First-principles data

[optB88-vdW on rev-vdW-DF2 geometries] pristine (110) facet of Ta, ordered monolayer of the carboxylic acid C12H22O2 (R-COOH → RCOO* + ½ H2, R = undec-10-enyl), 2-molecule cell, 5.21 molecules/nm² (remark: not checked against measurements; a carboxylate has bent over, and binds through its carbon too): monolayer formation energy per molecule from the uncoated substrate and the vapor (negative values favorable) = -4.30 eV
[r²SCAN+rVV10 on rev-vdW-DF2 geometries] pristine (0001) facet of Re, ordered monolayer of the amine C18H39N (R-NH2 → RNH2*, R = octadecyl), 1-molecule cell, 5.08 molecules/nm² (remark: not checked against measurements): monolayer formation energy per molecule from the uncoated substrate and the vapor (negative values favorable) = -2.39 eV, work function Φ of the uncoated substrate = 5.16 eV
[rev-vdW-DF2] uncovered (10-10) surface of hexagonal wurtzite-type ZnO, ordered monolayer of the phosphonic acid C2H7O3P (R-PO(OH)2 → RPO3H* + H*, R = ethyl, H* on a surface anion), 2-molecule cell, 3.98 molecules/nm² (remark: not checked against measurements; a proton has passed between the heads, so the equation gives their average form): monolayer formation energy per molecule from the uncoated substrate and the vapor (negative values favorable) = -3.02 eV, monolayer formation energy per unit area from the uncoated surface and the gas (negative if favourable) = -12.0 eV/nm²
[optB88-vdW on rev-vdW-DF2 geometries] uncovered (110) surface of GeO2 with the rutile structure, ordered monolayer of the carboxylic acid C5H10O2 (R-COOH → RCOO* + H*, R = butyl, H* on a surface anion), 1-molecule cell, 2.8 molecules/nm² (remark: not checked against measurements; sensitive to the slab's thickness): monolayer formation energy per molecule from the uncoated substrate and the vapor (negative values favorable) = -2.62 eV
[BEEF-vdW on rev-vdW-DF2 geometries] clean β-Mo2N-structure W2N(001), tetragonal phase, ordered monolayer of the thiol C12H26S (R-SH → RS* + ½ H2, R = dodecyl), 2-molecule cell, 3.64 molecules/nm² (remark: not checked against measurements; the uncoated surface has a lower, rebuilt form): monolayer formation energy per molecule from the uncoated substrate and the vapor (negative values favorable) = -2.61 eV
[BEEF-vdW on rev-vdW-DF2 geometries] pristine NiAl(110), ordered monolayer of the thiol C18H38S (R-SH → RS* + ½ H2, R = octadecyl), 1-molecule cell, 4.33 molecules/nm² (remark: not checked against measurements): monolayer formation energy per molecule from the uncoated substrate and the vapor (negative values favorable) = -2.01 eV, work function Φ of the uncoated substrate = 4.93 eV
[rev-vdW-DF2] pristine (111) facet of Pt, ordered monolayer of the phosphonic acid C12H24F3O3P (R-PO(OH)2 → RPO3H* + ½ H2, R = 12,12,12-trifluorododecyl), 1-molecule cell, 3.75 molecules/nm² (remark: not checked against measurements): monolayer formation energy per molecule from the uncoated substrate and the vapor (negative values favorable) = -1.79 eV, monolayer formation energy per unit area from the uncoated surface and the gas (negative if favourable) = -6.7 eV/nm², work function Φ of the uncoated substrate = 5.99 eV
[r²SCAN+rVV10 on rev-vdW-DF2 geometries] bare AlN(10-10), ordered monolayer of the carboxylic acid C8H8O2 (R-COOH → RCOO* + H*, R = benzyl, H* on a surface anion), 2.59 molecules per nm², 2 per cell (remark: not checked against measurements): monolayer formation energy per molecule from the uncoated substrate and the vapor (negative values favorable) = -5.34 eV
[BEEF-vdW on rev-vdW-DF2 geometries] uncovered (110) surface of SnO2 with the rutile structure, ordered monolayer of the carboxylic acid C9H18O2 (R-COOH → RCOO* + H*, R = octyl, H* on a surface anion), 1-molecule cell, 2.33 molecules/nm² (remark: not checked against measurements; sensitive to the slab's thickness): monolayer formation energy per molecule from the uncoated substrate and the vapor (negative values favorable) = -2.69 eV
[rev-vdW-DF2] pristine (111) facet of Rh, ordered monolayer of the sulfonic acid C6H6O3S (R-SO3H → RSO3* + ½ H2, R = phenyl), 1-molecule cell, 3.22 molecules/nm² (remark: not checked against measurements): monolayer formation energy per molecule from the uncoated substrate and the vapor (negative values favorable) = -1.35 eV, monolayer formation energy per unit area from the uncoated surface and the gas (negative if favourable) = -4.3 eV/nm², work function Φ of the uncoated substrate = 5.46 eV
[BEEF-vdW on rev-vdW-DF2 geometries] H-passivated Si(110) surface with one H per top-layer Si, ordered monolayer of the alkyne C12H5F17 (Si-H* + R-C≡CH → Si-CH=CHR*, R = 1H,1H,2H,2H-perfluorodecyl), 1-molecule cell, 2.39 molecules/nm² (remark: not checked against measurements): monolayer formation energy per molecule from the uncoated substrate and the vapor (negative values favorable) = -2.70 eV
[rev-vdW-DF2] pristine ZrN(100), ordered monolayer of the thiol C6H6S (R-SH → RS* + ½ H2, R = phenyl), 2-molecule cell, 4.77 molecules/nm² (remark: not checked against measurements): monolayer formation energy per molecule from the uncoated substrate and the vapor (negative values favorable) = -2.03 eV, monolayer formation energy per unit area from the uncoated surface and the gas (negative if favourable) = -9.7 eV/nm², work function Φ of the uncoated substrate = 2.75 eV
[optB88-vdW on rev-vdW-DF2 geometries] pristine (111) facet of Al, ordered monolayer of the carboxylic acid C11H5F17O2 (R-COOH → RCOO* + ½ H2, R = 1H,1H,2H,2H-perfluorodecyl), 1-molecule cell, 2.9 molecules/nm² (remark: not checked against measurements; a thicker slab binds a little more weakly): monolayer formation energy per molecule from the uncoated substrate and the vapor (negative values favorable) = -3.07 eV
[BEEF-vdW on rev-vdW-DF2 geometries] bare tetragonal SrTiO3(001), TiO2-ended, ordered monolayer of the thiol C6H6S (R-SH → RS* + H*, R = phenyl, H* on a surface anion), 1-molecule cell, 3.3 molecules/nm² (remark: not checked against measurements): monolayer formation energy per molecule from the uncoated substrate and the vapor (negative values favorable) = -0.91 eV
[r²SCAN+rVV10 on rev-vdW-DF2 geometries] pristine RuAl(110), ordered monolayer of the carboxylic acid C11H5F17O2 (R-COOH → RCOO* + ½ H2, R = 1H,1H,2H,2H-perfluorodecyl), 1-molecule cell, 2.66 molecules/nm² (remark: not checked against measurements; r2SCAN+rVV10's magnetism here may be an artefact): monolayer formation energy per molecule from the uncoated substrate and the vapor (negative values favorable) = -2.22 eV, work function Φ of the uncoated substrate = 4.81 eV
[optB88-vdW on rev-vdW-DF2 geometries] pristine GaN(10-10), ordered monolayer of the carboxylic acid C11H5F17O2 (R-COOH → RCOO* + H*, R = 1H,1H,2H,2H-perfluorodecyl, H* on a surface anion), 1-molecule cell, 3.04 molecules/nm² (remark: not checked against measurements): monolayer formation energy per molecule from the uncoated substrate and the vapor (negative values favorable) = -4.82 eV